wurtzite GaN (P63mc), Ti on Ga's site, in its lowest form at each charge | HSEsol (remark: not checked against measurements) | relaxation volume (charge 0) 3.3 Å³ | slope of the formation energy with tensile biaxial strain in the (001) plane (charge 0) -93 meV/% | slope of the formation energy with tensile strain under uniaxial stress along [100] (charge 0, minimum over orientations) -37 meV/% | slope of the formation energy with tensile strain under uniaxial stress along [100] (charge 0, maximum over orientations) -19 meV/%
ring-opening step cyclo[C(O)CCHCHCH]* -> CHCHCHCCO* on the Cu(111) surface | rev-vdW-DF2 (remark: this method missed its lab check) | activation barrier from the adsorbed reactant 1.38 eV
GaCl3 adsorbate on a substrate-free MoS2 monolayer, intact molecule, surface coverage 0.72 nm^-2 | RPBE-D3//r2SCAN+rVV10 (remark: not checked against measurements; counts from the monomer, though the vapour can be largely dimers) | adsorption energy (negative if bound) -0.69 eV
H-elimination step cyclo[C(CH2CH3)CH2CH2CH2CH2]* → cyclo[C(CH2CH3)CH2CH2CH2CH]* + H* on an Ru(10-11) slab | optB88-vdW//rev-vdW-DF2 (remark: not checked against measurements) | reaction energy (each species adsorbed separately) -0.70 eV
Ti (P6_3/mmc), Al_Ti center | RPBE on r2SCAN geometries (remark: not checked against measurements) | solution energy (against bulk Al) -0.87 eV
ordered InAs0.25P0.75 (P-43m), Al_i center, atomically ordered alloy | r2SCAN+rVV10 with HSE06 band edges + a hydrogenic model with r2SCAN's band mass (remark: a lower state may be missing) | transition level above valence band (+1/0) 1.14 eV | transition level below conduction band (+1/0) 0.01 eV
the aqueous cleavage of the Ge-Si bond of Ge(SiH3)3-SiH3 (a cluster model of SiGe) by HF2⁻, 3 further explicit waters, etchant at 1 mol/L, direct path with no adduct | r2SCAN-D4/SMD//B3LYP-D4 (remark: this method missed its lab check; the change with temperature is unreliable; ωB97M-V's barriers for Ge and SiGe are far above those from measured etch rates) | log10 of the Eyring rate per bond in s⁻¹ (80 °C, 1 mol/L of etchant) -14.7
hydroxylated m-ZrO2(-111) surface (4.5 bridging OH/nm²), reaction C5H7O2* + H* → Hacac at a full inhibitor layer of acetylacetone (enol) (bound by Hacac + OH* → C5H7O2* + H2O; 3.0 per nm²), 1.33 nm² of surface per supercell | transition-state theory on ωB97M-V//r2SCAN+rVV10 (remark: r2SCAN+rVV10 missed its lab check on layers' densities and losses; a higher saddle may lie on the way; from a constrained structure, not a true saddle; with estimated vibrations) | Arrhenius activation energy of the forward reaction (250 °C) 3.09 eV | log10 of the rate constant of the forward reaction in s⁻¹ (250 °C) -16.3
surface reaction MoO(NH)(ads) → MoO(ads) + NH(ads) on Mo/N-terminated β-Mo2N(001) | rev-vdW-DF2 | Mo-N distance in the transition state (breaking bond) 2.84 Å | magnitude of the transition state's imaginary frequency (rigid slab) 90 cm-1 | net Bader charge on the adsorbate in the transition state -1.18 e | zero-point correction to the forward barrier -0.03 eV
palladium–iodine neutral-atom pair in isolation, energies in the center-of-mass system, collision at zero impact parameter, lowest state found | scalar-relativistic r2SCAN (remark: not checked against measurements) | distance of closest approach (at 1 eV) 1.937 Å | distance of closest approach (at 3 eV) 1.856 Å | distance of closest approach (at 10 eV) 1.691 Å | distance of closest approach (at 30 eV) 1.482 Å | distance of closest approach (at 100 eV) 1.222 Å | distance of closest approach (at 300 eV) 0.980 Å
dissociative electron attachment to gas-phase GeCl3(NCO) producing GeCl3⁻ and NCO | r2SCAN-D4//ωB97X-D3(BJ) (remark: not checked against measurements) | thermochemical threshold energy at 0 K -0.03 eV
InGaZnO4 (P2/m), (Hf_In + O_i) complex, ordered cation distribution, stable (not metastable) configuration for each charge state | r²SCAN (remark: not checked against measurements) | lowest principal value of the elastic dipole (positive if it expands the crystal) (charge -1, Fermi level at the valence band top) -2.0 eV | middle principal value of the elastic dipole (positive if it expands the crystal) (charge -1, Fermi level at the valence band top) 3.9 eV | highest principal value of the elastic dipole (positive if it expands the crystal) (charge -1, Fermi level at the valence band top) 10.1 eV
a-Al2O3 with a surface OH coverage of 7.2 per nm², reaction O-H* + SiH3Me → O-SiH2Me* + H2 (SiH3Me = methylsilane), 1.11 nm² of surface per supercell | HSE06-D3(BJ)//r2SCAN+rVV10 (remark: r2SCAN+rVV10 missed its lab check on barriers; a higher saddle may lie on the way; includes a surface proton's move; one patch of a glass that a learned potential made; other bonds change too; the slab has a lower form) | activation barrier (from the adsorbed state) 0.79 eV
regular Si-Si bond near the SiO2/Si(001) interface, 0.2 Å into the amorphous SiO2 from interface 2, total charge 0, reaction: Si-Si + H2 → Si-H + H-Si | RPBE + transition-state theory with a kT/h prefactor (remark: one path at one site in one model; a route with other bond changes is lower; not checked against measurements) | log10 of the zero-point-corrected forward rate per second (at 125 °C) -16.1 | log10 of the zero-point-corrected forward rate per second (at 400 °C) -4.0 | log10 of the zero-point-corrected reverse rate per second (at 125 °C) -10.1 | log10 of the zero-point-corrected reverse rate per second (at 400 °C) -0.5
the aqueous equilibrium [AuCl(H2O)3]²⁺ ⇌ [AuCl(OH)(H2O)2]⁺ + H⁺ | LC-ωPBE-D3(BJ)/SMD//B3LYP-D4 with no outer waters and a literature proton hydration energy (remark: the same calculation in ωB97M-V/SMD missed its lab check; the method's mean absolute error on like measurements is 4.1 log units) | pKa at 25 °C -13.3
phosphorus–potassium neutral-atom pair in isolation, lowest-energy state found, with respect to the isolated atoms | scalar-relativistic LDA (remark: not checked against measurements) | interaction energy (0.15 Å apart) 10104.8 eV | interaction energy (0.2 Å apart) 5797.4 eV | interaction energy (0.25 Å apart) 3660.7 eV | interaction energy (0.3 Å apart) 2511.7 eV | interaction energy (0.35 Å apart) 1785.3 eV | interaction energy (0.4 Å apart) 1262.9 eV
S replacing Ti at the (113) twin boundary of C54-type TiSi2, 2.79 solute atoms per square nanometre, a-axis shortest, c-axis longest | LAK + Landauer transport (remark: the same calculation in r2SCAN missed its lab check on pure metals' clean boundaries; may not be converged) | specific resistance added to the clean boundary's 1.17 fΩ m² | specific resistance 2.83 fΩ m² | mean electron reflection probability 63.1 % | Landauer conductance per area 0.2230 ×10¹⁵ S/m²
anatase (TiO2), In_i diffusion, path: the lowest for long-range travel, charge +3 | HSE06 (remark: not checked against measurements) | lowest principal value of the saddle's elastic dipole less the ground state's orientation average (positive if it expands the crystal) -19.9 eV | middle principal value of the saddle's elastic dipole less the ground state's orientation average (positive if it expands the crystal) -6.6 eV | highest principal value of the saddle's elastic dipole less the ground state's orientation average (positive if it expands the crystal) 1.4 eV
gas-phase reaction Zn(CF3)Cl → Zn(CF3) + Cl | PBE0-D3(BJ) | bond dissociation enthalpy at 298 K 431.3 kJ/mol | reaction entropy at 298 K and 1 bar 137 J/(mol K)
interstitial C at the metastable form of the coincidence interface of RuAl(110) with O-terminated α-quartz SiO2(0001), 1.26 nm² of interface per solute atom, surface cell ratio 10:6, relative rotation 0°, residual SiO2 strain 1.1% / -1% | PBEsol (remark: not checked against measurements; an idealized interface, with no sites tried inside the SiO2; the partner has distorted; the clean interface may be only metastable; the interface was relaxed in a higher electronic state) | segregation energy from an interstitial site in bulk RuAl (negative if bound) (most stable site) -0.91 eV
6-cation-layer free-standing (10-10) slab of hexagonal wurtzite AlN (P63mc), 2×1 slab, coverage of 2 HCl per 31 Å² on each face | r2SCAN+rVV10 (remark: not checked against measurements; sensitive to the arrangement of H; the k-mesh can miss a band edge) | electron affinity (from the bulk band edge, mean of both faces) 3.51 eV
amorphous indium gallium oxide (In:Ga = 1:1) with self-trapped holes forming a peroxide defect of charge +2, mean value for sites at the upper valence band edge, Fermi level at Ec, measured from the defect-free film | DD-PBE0 (remark: a learned potential made the glass; not checked against measurements, and a related check on crystals missed) | formation energy (charge +2) 4.02 eV
aminated monoclinic HfO2 (001), bearing 3.8 bridging NH2 per nm² and 3.8 bridging OH per nm², etch step *Hf + *OH + HF(g) + H2O(g) → *Hf-F + H2O(g) + H2O(g) (HF turning OH into H2O, with H2O as the proton's relay), periodic surface cell, 1.06 nm² in area | RPBE//r2SCAN+rVV10 (remark: not checked against measurements; a barrierless path may exist; other bonds change too; the surface is metastable, as it has a lower form) | reverse barrier (from the adsorbed products) 0.87 eV | overall barrier (largest rise from any state to a later one, desorption included) 0.40 eV
monoclinic As2Te3, Cu_i center | HSE06 (remark: this charge state isn't settled) | distance from the Cu atom to its nearest neighbour, As (charge +1) 2.37 Å
amorphous In-Zn-O with In:Zn = 1:1, O atom (bonded to 1 In and 3 Zn; 3.01 Å from the defect) at an O vacancy (charge +2; the missing O was bonded to 3 In and 1 Zn; nearest metals Zn at 2.1 Å, In at 2.4 Å, In at 2.6 Å, In at 2.7 Å and Zn at 2.8 Å) | r²SCAN (remark: not checked against measurements; a learned potential made the glass; without the cell's charged background, about 0.2 eV higher per unit of positive charge; with the core hole its sign may differ) | initial-state O 1s binding-energy shift (relative to its element's mean in the defect-free film) 0.42 eV | initial-state O 1s binding-energy shift (relative to the same atom without the defect) 0.18 eV
InN (P6_3mc), T2-type planar fault (I3) lying on (0001) | HSE06 on r2SCAN geometries | step in an electron's potential energy across the fault (going towards the cation face) -0.229 eV
the gas-phase oxidative addition Ru(chd)(CO)2 + HCl → RuH(chd)Cl(CO)2, chd: 1,3-cyclohexadiene | transition-state theory with Eckart tunneling on ωB97M-V//ωB97X-D3(BJ) (remark: this method missed its lab check on rates; part of the path wasn't followed, so the barrier may be higher; a lower saddle may exist; overstated, as the saddle lies below the reactants; may be far slower at low pressure) | log10 of the rate constant in cm³ molecule⁻¹ s⁻¹ (100 °C, high-pressure limit) -10.7 | log10 of the rate constant in cm³ molecule⁻¹ s⁻¹ (200 °C, high-pressure limit) -11.3 | log10 of the rate constant in cm³ molecule⁻¹ s⁻¹ (300 °C, high-pressure limit) -11.6 | log10 of the rate constant in cm³ molecule⁻¹ s⁻¹ (400 °C, high-pressure limit) -11.9
atomic Si adsorbed on Rh(111) precovered with 7.9 CO per nm², 1.01 nm² cell | optB88-vdW//rev-vdW-DF2 (remark: the same calculation in rev-vdW-DF2 missed its lab check on clean surfaces) | formation energy (against SiH4(g) and H2(g)) -0.89 eV | change in adsorption energy from the clean surface (positive if weaker) 0.49 eV
second transition state in the aqueous cleavage of the Si-H bond of Si(SiH3)3-H (a cluster model of silicon) by H2F3⁻, 3 further explicit waters, etchant at 1 mol/L, associative path; at this point: Si-H breaks and H transfer | ωB97M-V/SMD//B3LYP-D4 | Si-H Wiberg bond order (bond to the leaving group) 0.31 | intrinsic atomic orbital charge on the central Si 0.45 e | intrinsic atomic orbital charge on the leaving H -0.30 e
a free-standing (-111) film of 6 cation layers cut from monoclinic (P21/c) ZrO2, bare, doped with 2 Gd for Zr and 1 O vacancy per 44 Å² cell, dopants in the second cation layer | r2SCAN on r2SCAN+rVV10 geometries (remark: not checked against measurements) | solution energy (taking up bixbyite Gd2O3 and giving off monoclinic ZrO2) 0.385 eV per Gd | change on doping in the vacuum-level step (face near the dopants minus far face) -0.07 eV
decomposition of adsorbed Al(CH3CH(CH2)CH3)Cl to adsorbed AlCl and CH3CH(CH2)CH3 on the Al/Rh termination of RhAl(110) | harmonic transition-state theory on r2SCAN+rVV10//rev-vdW-DF2 (remark: the same calculation in rev-vdW-DF2 missed its lab check on barriers) | log10 of the forward rate constant in s⁻¹ (200 °C) 9.0 | log10 of the forward rate constant in s⁻¹ (300 °C) 9.6 | log10 of the forward rate constant in s⁻¹ (400 °C) 9.9 | log10 of the backward rate constant in s⁻¹ (300 °C, per site at unit coverages) 9.2
amorphous InGaZnO_x (In/Ga/Zn molar ratio 5/1/6), In atom (bonded to 5 O; 3.55 Å from the defect) at interstitial H (charge +1; as a hydroxyl; nearest metals In at 2.6 Å, In at 2.6 Å, In at 2.7 Å, In at 2.8 Å and Zn at 3.5 Å) | r²SCAN (remark: such values missed their lab check, which had only other elements; a learned potential made the glass; includes a lasting rearrangement of the glass) | quadrupole coupling C_Q of ¹¹⁵In 229 MHz | field-gradient asymmetry η 0.30